Simulation summary

Q: What does DFT (r2SCAN) give for LaNbSi3 (space group P63/mmc)?
A: The magnetic moment is 0.00 μB/atom.

Q: What does DFT (r2SCAN) give for cubic titanium iron cobalt silicide TiFeCoSi (space group F-43m)?
A: The density is 6.83 g/cm³, the energy above competing phases is 37 meV/atom, the cohesive energy is 5.25 eV/atom and the states at Fermi level is 0.26 per eV per atom.

Q: What does DFT (r2SCAN) give for monoclinic rubidium aluminum antimonide Rb6AlSb3 (space group P21/m)?
A: The magnetic moment is 0.00 μB/atom.

Q: What does DFT (r2SCAN) give for triclinic Cu-Ga compound Cu13Ga2(03-1) (space group P-1)?
A: The surface energy is 1.38 J/m2.